Q: What does r²SCAN+rVV10 give for a single Cu adatom on graphene?
A: The shortest distance to an C atom at the transition state of the lowest-barrier hop is 2.08 Å, the height h at the TS of the most favorable hop, above the top atom of the clean surface is 2.13 Å, the atoms-in-molecules (AIM) charge at the saddle point of the minimum-barrier hop is 0.12 e and the magnitude of the adatom's Hirshfeld spin moment at the transition state of the lowest-barrier hop is 0.77 μB.

Q: What does PBEsol give for Mo/Rh(111) (single Mo adatom, 0.25 ML C) (remark: the added element's arrangement is assumed)?
A: The nearest-neighbor C distance at the lowest-energy site is 1.93 Å, the adatom z coordinate at its ground-state site, with the clean surface's topmost atom at z = 0 is 1.00 Å, the Bader partial charge at the energetically preferred site is 1.05 e and the adatom local spin magnetic moment, magnitude, by Hirshfeld analysis at the energetically most favourable site is 0.26 μB.

Q: What does r²SCAN+rVV10 give for a single Ru adatom on clean TaC(100)?
A: The nearest-neighbor C distance at the lowest-energy site is 1.85 Å, the adatom z coordinate at its ground-state site, with the clean surface's topmost atom at z = 0 is 1.67 Å, the Bader partial charge at the energetically preferred site is -0.41 e and the adatom local spin magnetic moment, magnitude, by Hirshfeld analysis at the energetically most favourable site is 0.00 μB.